Simulation summary

When an H atom (neighbours Zn at 1.72 Å (which has 3 O), In at 1.87 Å (3 O); nearest O at 2.65 and 2.77 Å) at an O vacancy with one H 3.3 Å away (charge 0; as H on metal; the missing O was bonded to 1 In and 2 Zn; the metals nearest to the vacant site are In at 2.0 Å, In at 2.0 Å, In at 2.6 Å, In at 2.7 Å and In at 3.8 Å) in amorphous In-Zn oxide (In:Zn = 2:1) is calculated with HSE06 on r2SCAN geometries (remark: not checked against measurements; a learned potential made the glass; it may ionize in a larger cell; this form is never the stable one in HSE06), the isotropic ¹H hyperfine coupling is 112 MHz, the principal ¹H hyperfine value (smallest in size) is 110 MHz, the principal ¹H hyperfine value (middle in size) is 111 MHz and the principal ¹H hyperfine value (largest in size) is 116 MHz.